Simulation summary

Crystal, Symmetry, Case, Method, Calculated band gap [eV]
trigonal Ba2CoZnO2S2, P3m1, +3.6% biaxial (0001) strain at constant perpendicular cell length, HSEsol, 2.66
monoclinic ordered Ge1.5Si0.5C, Cm, at a pressure of 5 GPa, hybrid DFT (HSE06), 0.00
C6H8As2, P21/c, -, HSE06+D3, 1.83
monoclinic PdAu2, C2/m, uniaxial [010] strain of -3.6%, DFT (LDA), 0.00
MnPt4CoNi3, Imm2, +2% biaxial strain in the (001) plane, PBEsol+DMFT, 0.00
rhombohedral In4BaAs2, R-3m, -, DFT (r2SCAN), 0.00
monoclinic V3Ru2, C2/m, -, hybrid DFT (HSE06), 0.00
orthorhombic Mn3Co2PtNi2, Fmm2, +2.4% biaxial (001) strain at constant perpendicular cell length, HSEsol, 0.00
Cu3AgCd2Si2Se4Te4, C2, -, hybrid DFT (HSE06), 1.08
SrCuTeF, P4/nmm, -, hybrid DFT (HSE06), 2.61
SrIn, R-3m, started as CuPt type, HSE12s, 0.00
tetragonal Mn2IrRh2PtAl2, P-4m2, "P-4m2 configuration, 33% heteroatomic pairs", HSEsol, 0.00
triclinic C6H6In2F2Se4, P-1, at a pressure of 1 GPa, CAM-B3LYP+SOC, 6.49
tetragonal ZrNiAuSi2, I-4m2, constrained to the ZrNiCuSi2 lattice, AM05, 0.00
TaNbC2, P2/m, P2/m order, DFT (LDA), 0.00
Lu2CuO4, I4/mmm, on the lattice of La2CuO4, hybrid DFT (HSE06), 0.00